| crystal | system | theory | remark | apparent activation barrier, referenced to the gas-phase reactant [eV] | transition-state energy relative to that on the clean surface, both referenced to the gas phase [eV] |
|---|---|---|---|---|---|
| reaction NiCp(NO)* → Ni(Cp)* + NO* on Ni/Si-terminated NiSi(111) precovered with 2.6 N(CH3)2 per nm² | surface cell area 1.16 nm² | rev-vdW-DF2 | this method missed its lab check on clean surfaces' barriers; the layer rearranges into a higher form than its reference, and a lower one may exist | -1.35 | 1.15 |